1. tetragonal Nb2VSi2 [P4/mbm, No. 127]: r²SCAN Nb 4d projected DOS at the Fermi level (states/eV per Nb atom) 0.43, V 3d projected DOS at the Fermi level (states/eV per V atom) 0.95, Si 3p projected DOS at the Fermi level (states/eV per Si atom) 0.046
2. triclinic TiNb2Mo6 [P-1, No. 2]: r²SCAN Ti 3d projected DOS at the Fermi level (states/eV per Ti atom) 0.98, Nb 4d projected DOS at the Fermi level (states/eV per Nb atom) 0.46, Mo 4d projected DOS at the Fermi level (states/eV per Mo atom) 0.43
3. Cr3Fe4 [I4/mmm]: r²SCAN Cr 3d projected DOS at the Fermi level (states/eV per Cr atom) 0.80, Fe 3d projected DOS at the Fermi level (states/eV per Fe atom) 1.03
4. orthorhombic Zr4RhN2 [Cmcm, No. 63]: r²SCAN Zr 4d projected DOS at the Fermi level (states/eV per Zr atom) 0.53, Rh 4d projected DOS at the Fermi level (states/eV per Rh atom) 0.50, N 2p projected DOS at the Fermi level (states/eV per N atom) 0.077
5. orthorhombic Ba2Ag5In3 [Ibam, No. 72]: r²SCAN Ba 5d projected DOS at the Fermi level (states/eV per Ba atom) 0.65, Ag 4d projected DOS at the Fermi level (states/eV per Ag atom) 0.056, In 5s projected DOS at the Fermi level (states/eV per In atom) 0.056, In 5p projected DOS at the Fermi level (states/eV per In atom) 0.92
6. orthorhombic Eu2Co2GeC [Immm, No. 71]: r²SCAN Eu 5d projected DOS at the Fermi level (states/eV per Eu atom) 0.14, Eu 4f projected DOS at the Fermi level (states/eV per Eu atom) 1.50, Co 3d projected DOS at the Fermi level (states/eV per Co atom) 0.35, Ge 4s projected DOS at the Fermi level (states/eV per Ge atom) 0.010, Ge 4p projected DOS at the Fermi level (states/eV per Ge atom) 0.22, C 2p projected DOS at the Fermi level (states/eV per C atom) 0.12
7. Ni5InSe [P4/mmm]: r²SCAN Ni 3d projected DOS at the Fermi level (states/eV per Ni atom) 0.66, In 5s projected DOS at the Fermi level (states/eV per In atom) 0.027, In 5p projected DOS at the Fermi level (states/eV per In atom) 0.28, Se 4p projected DOS at the Fermi level (states/eV per Se atom) 0.34
8. orthorhombic WCo5Pt6 [Cmmm, No. 65]: r²SCAN W 5d projected DOS at the Fermi level (states/eV per W atom) 0.42, Co 3d projected DOS at the Fermi level (states/eV per Co atom) 0.70, Pt 5d projected DOS at the Fermi level (states/eV per Pt atom) 0.28
9. Sc6Rh2Al [Immm]: r²SCAN Sc 3d projected DOS at the Fermi level (states/eV per Sc atom) 1.05, Rh 4d projected DOS at the Fermi level (states/eV per Rh atom) 0.17, Al 3p projected DOS at the Fermi level (states/eV per Al atom) 0.36
10. tetragonal Cu4As [I4/m, No. 87]: r²SCAN Cu 3d projected DOS at the Fermi level (states/eV per Cu atom) 0.10, As 4s projected DOS at the Fermi level (states/eV per As atom) 0.073, As 4p projected DOS at the Fermi level (states/eV per As atom) 0.45
11. Ti6TaIn5 [Cmmm]: r²SCAN Ti 3d projected DOS at the Fermi level (states/eV per Ti atom) 0.75, Ta 5d projected DOS at the Fermi level (states/eV per Ta atom) 0.64, In 5s projected DOS at the Fermi level (states/eV per In atom) 0.011, In 5p projected DOS at the Fermi level (states/eV per In atom) 0.15
12. PdCu2Au6 [C2/m]: r²SCAN Pd 4d projected DOS at the Fermi level (states/eV per Pd atom) 0.34, Cu 3d projected DOS at the Fermi level (states/eV per Cu atom) 0.11, Au 5d projected DOS at the Fermi level (states/eV per Au atom) 0.091
13. monoclinic MoFeP [P21/m, No. 11]: r²SCAN Mo 4d projected DOS at the Fermi level (states/eV per Mo atom) 0.76, Fe 3d projected DOS at the Fermi level (states/eV per Fe atom) 0.70, P 3p projected DOS at the Fermi level (states/eV per P atom) 0.050
14. Ca3Mg8Zn3 [Immm]: r²SCAN Ca 3d projected DOS at the Fermi level (states/eV per Ca atom) 0.82, Zn 3d projected DOS at the Fermi level (states/eV per Zn atom) 0.006
15. tetragonal CeIr2P2 [P4/nmm, No. 129]: r²SCAN Ce 5d projected DOS at the Fermi level (states/eV per Ce atom) 0.13, Ce 4f projected DOS at the Fermi level (states/eV per Ce atom) 1.79, Ir 5d projected DOS at the Fermi level (states/eV per Ir atom) 0.18, P 3p projected DOS at the Fermi level (states/eV per P atom) 0.096
16. cubic UIrPt4 [F-43m, No. 216]: r²SCAN U 6d projected DOS at the Fermi level (states/eV per U atom) 0.18, U 5f projected DOS at the Fermi level (states/eV per U atom) 1.98, Ir 5d projected DOS at the Fermi level (states/eV per Ir atom) 1.27, Pt 5d projected DOS at the Fermi level (states/eV per Pt atom) 0.37
17. YScTeS [R3m]: r²SCAN Y 4d projected DOS at the Fermi level (states/eV per Y atom) 0.21, Sc 3d projected DOS at the Fermi level (states/eV per Sc atom) 0.21, Te 5s projected DOS at the Fermi level (states/eV per Te atom) 0.002, Te 5p projected DOS at the Fermi level (states/eV per Te atom) 0.014, S 3p projected DOS at the Fermi level (states/eV per S atom) 0.014
18. triclinic Ni8Pd6Cu [P-1, No. 2]: r²SCAN Ni 3d projected DOS at the Fermi level (states/eV per Ni atom) 1.02, Pd 4d projected DOS at the Fermi level (states/eV per Pd atom) 0.53, Cu 3d projected DOS at the Fermi level (states/eV per Cu atom) 0.22
19. orthorhombic Rh3Zn2Si [Cmmm, No. 65]: r²SCAN Rh 4d projected DOS at the Fermi level (states/eV per Rh atom) 0.33, Zn 3d projected DOS at the Fermi level (states/eV per Zn atom) 0.009, Si 3p projected DOS at the Fermi level (states/eV per Si atom) 0.11
20. tetragonal Ca2Rh4AuSb3 [P-4m2, No. 115]: r²SCAN Ca 3d projected DOS at the Fermi level (states/eV per Ca atom) 0.34, Rh 4d projected DOS at the Fermi level (states/eV per Rh atom) 0.63, Au 5d projected DOS at the Fermi level (states/eV per Au atom) 0.19, Sb 5s projected DOS at the Fermi level (states/eV per Sb atom) 0.043, Sb 5p projected DOS at the Fermi level (states/eV per Sb atom) 0.53
21. tetragonal Sr2Au3Zn4Sn [P-4m2, No. 115]: r²SCAN Sr 4d projected DOS at the Fermi level (states/eV per Sr atom) 0.76, Au 5d projected DOS at the Fermi level (states/eV per Au atom) 0.064, Zn 3d projected DOS at the Fermi level (states/eV per Zn atom) 0.006, Sn 5s projected DOS at the Fermi level (states/eV per Sn atom) 0.040, Sn 5p projected DOS at the Fermi level (states/eV per Sn atom) 0.46
22. rhombohedral LaY2Al9 [R-3m, No. 166]: r²SCAN La 5d projected DOS at the Fermi level (states/eV per La atom) 0.55, La 4f projected DOS at the Fermi level (states/eV per La atom) 0.16, Y 4d projected DOS at the Fermi level (states/eV per Y atom) 0.72, Al 3p projected DOS at the Fermi level (states/eV per Al atom) 0.24
23. rhombohedral V7W6 [R-3m, No. 166]: r²SCAN V 3d projected DOS at the Fermi level (states/eV per V atom) 0.72, W 5d projected DOS at the Fermi level (states/eV per W atom) 0.49
24. monoclinic MgZn5Ga6 [P2/m, No. 10]: r²SCAN Zn 3d projected DOS at the Fermi level (states/eV per Zn atom) 0.012, Ga 4s projected DOS at the Fermi level (states/eV per Ga atom) 0.11, Ga 4p projected DOS at the Fermi level (states/eV per Ga atom) 0.33
25. tetragonal Gd2Pd2Cd [P4/mbm, No. 127]: r²SCAN Gd 5d projected DOS at the Fermi level (states/eV per Gd atom) 1.00, Gd 4f projected DOS at the Fermi level (states/eV per Gd atom) 0.046, Pd 4d projected DOS at the Fermi level (states/eV per Pd atom) 0.11, Cd 4d projected DOS at the Fermi level (states/eV per Cd atom) 0.009
26. Ca2CuZn3 [Fmmm]: r²SCAN Ca 3d projected DOS at the Fermi level (states/eV per Ca atom) 0.57, Cu 3d projected DOS at the Fermi level (states/eV per Cu atom) 0.064, Zn 3d projected DOS at the Fermi level (states/eV per Zn atom) 0.006
27. monoclinic La3BiPN [P21/m, No. 11]: r2SCAN+rVV10 La 5d projected DOS at the Fermi level (states/eV per La atom) 0.024, La 4f projected DOS at the Fermi level (states/eV per La atom) 0.006, Bi 6s projected DOS at the Fermi level (states/eV per Bi atom) 0.00, Bi 6p projected DOS at the Fermi level (states/eV per Bi atom) 0.083, P 3p projected DOS at the Fermi level (states/eV per P atom) 0.015, N 2p projected DOS at the Fermi level (states/eV per N atom) 0.005
28. rhombohedral La2RuZn3 [R-3m, No. 166]: r²SCAN La 5d projected DOS at the Fermi level (states/eV per La atom) 1.09, La 4f projected DOS at the Fermi level (states/eV per La atom) 0.15, Ru 4d projected DOS at the Fermi level (states/eV per Ru atom) 0.93, Zn 3d projected DOS at the Fermi level (states/eV per Zn atom) 0.017
29. monoclinic Y3Au2Ge4 [C2/m, No. 12]: r²SCAN Y 4d projected DOS at the Fermi level (states/eV per Y atom) 0.79, Au 5d projected DOS at the Fermi level (states/eV per Au atom) 0.072, Ge 4s projected DOS at the Fermi level (states/eV per Ge atom) 0.020, Ge 4p projected DOS at the Fermi level (states/eV per Ge atom) 0.14
30. orthorhombic LaAuAl2 [Cmcm, No. 63]: r²SCAN La 5d projected DOS at the Fermi level (states/eV per La atom) 0.38, La 4f projected DOS at the Fermi level (states/eV per La atom) 0.055, Au 5d projected DOS at the Fermi level (states/eV per Au atom) 0.047, Al 3p projected DOS at the Fermi level (states/eV per Al atom) 0.14
31. monoclinic NiPdGe2 [P21/m, No. 11]: r²SCAN Ni 3d projected DOS at the Fermi level (states/eV per Ni atom) 0.49, Pd 4d projected DOS at the Fermi level (states/eV per Pd atom) 0.16, Ge 4s projected DOS at the Fermi level (states/eV per Ge atom) 0.075, Ge 4p projected DOS at the Fermi level (states/eV per Ge atom) 0.27
32. MgAg5Sb [P4/mmm]: r²SCAN Ag 4d projected DOS at the Fermi level (states/eV per Ag atom) 0.058, Sb 5s projected DOS at the Fermi level (states/eV per Sb atom) 0.037, Sb 5p projected DOS at the Fermi level (states/eV per Sb atom) 0.97